Q: What does r2SCAN+rVV10 give for Sb₂O₂(SO₃) (space group #39)?
A: The formation enthalpy is -1.32 eV atom⁻¹.